First-principles data

Crystal & Case & Method & Remark & Result \\
\hline
amorphous SiO$_{2}$ with 4.1 OH/nm² & reaction O-H* + RuO4 → O-RuO3(OH)* at a full inhibitor layer of 2,2,6,6-tetramethyl-3,5-heptanedione (enol) (bound by Hthd + OH* → C11H19O2* + H2O; 1.4 per nm²), in-plane cell area 1.45 nm² & r2SCAN+rVV10 & one patch of a glass that a learned potential made; the reference layer relaxed to a lower form; the slab has a lower form & reacting H-O distance at the transition state (shorter of two) 1.10 Å; d$_{long}$(H-O) of the reacting pairs at the TS 1.37 Å; reacting Ru···O separation at the transition state 2.24 Å \\
amorphous Si3N4 with 4.3 NH2 and 4.3 NH per nm² & reaction N-H* + Hf(MeCp)2Me(OMe) → N-Hf(MeCp)2Me* + MeOH (Hf(MeCp)2Me(OMe) = methoxo(methyl)bis(methylcyclopentadienyl)hafnium) at a full inhibitor layer of acetylacetone (enol) (bound by Hacac + NH2* → C5H7O2* + NH3; 3.4 per nm²), less one molecule per cell,, 1.16 nm² cell & r2SCAN+rVV10 & a spectator ligand has slipped on or left its metal; one patch of a glass that a learned potential made; the slab has a lower form & reacting H···O separation at the transition state 0.97 Å; reacting Hf···N separation at the transition state 2.32 Å; reacting N···H separation at the transition state 2.21 Å; reacting Hf···O separation at the transition state 2.27 Å \\